compound, symmetry, functional, cell volume per atom [A^3/atom]
cubic Cd2Sb2O7, Fd-3m, r2SCAN meta-GGA, 12.4